Computed values

Si(100)-(2×1), with one H on each dimer atom, etch step (*Ge)2(*GeH)SiF + HF(g) + H2O(g) → (*Ge)2SiF2 + *GeH2 + H2O(g) (HF breaking the Si-Ge dimer bond, with H2O as the proton's relay; Ge in place of three of the site's Si neighbours), 1.18 nm² cell
functional: rev-vdW-DF2//r²SCAN+rVV10
remark: r2SCAN+rVV10 missed its lab check on barriers; a higher saddle may lie on the way; a lower path may exist; the saddle covers only a later part of the step
barrier height measured from the adsorbed state: 0.84 eV
energy of the transition state relative to the isolated reactants: 0.12 eV

amorphous SiO2 surface with a coverage of 4.1 OH/nm², etch step (*O)2SiCl2 + HCl(g) → (*O)SiCl3 + *OH (HCl breaking the Si-O back bond; once the site has reacted with 1 HCl), attack on the 1.61 Å bond of the Si with pre-reaction bonds to O (1.60, 1.61 Å) and Cl (2.03, 2.04 Å), in a cell of 1.45 nm²
functional: HSE06-D3(BJ)//r²SCAN+rVV10 with a ωB97M-V cluster correction
remark: r2SCAN+rVV10 missed its lab check on barriers; one patch of a glass that a learned potential made; one site of one small amorphous model; the surface is metastable, as it has a lower form
barrier height ΔE‡ above the adsorbed pre-reaction complex: 1.58 eV
E(TS) − E(separated reactants): 1.15 eV
reverse barrier: 1.22 eV

Si0.5Ge0.5(100)-(2×1) surface, each dimer atom capped by one H, etch step (*Ge)(*GeH)(*Si)SiH + H2O(g) + H2O(g) → (*Ge)(*GeH)(*Si)Si(OH) + H2(g) + H2O(g) (H2O replacing H, with a second H2O as the proton's relay), one Si at the site coordinated before the step to H at 1.49 Å, Si at 2.36 Å and Ge at 2.40 and 2.45 Å, 1.22 nm² simulation cell
functional: HSE06-D3(BJ)//r²SCAN+rVV10
remark: r2SCAN+rVV10 missed its lab check on barriers; one random arrangement of the alloy
barrier height measured from the adsorbed state: 1.19 eV
energy of the transition state relative to the isolated reactants: 0.60 eV
barrier for the reverse step, starting from the adsorbed products: 1.56 eV
effective barrier including desorption, defined as the largest rise from any state to a later state: 1.19 eV

(10-10) surface of β-Si3N4 terminated by NH2 (4.5 nm⁻²) and NH (4.5 nm⁻²), etch step (*N)3Si(NH2) + HF(g) + NH3(g) → (*N)3SiF + NH3(g) + NH3(g) (HF replacing NH2, with NH3 as the proton's relay), simulation cell of 1.32 nm²
functional: HSE06-D3(BJ)//r²SCAN+rVV10
remark: r2SCAN+rVV10 missed its lab check on barriers
activation barrier (from an intermediate): 0.90 eV
E(TS) − E(separated reactants): -0.51 eV
ΔE‡_rev (adsorbed products → TS): 1.13 eV
overall reaction barrier, taken as the greatest climb from any state to a later one on the energy profile including desorption: 0.90 eV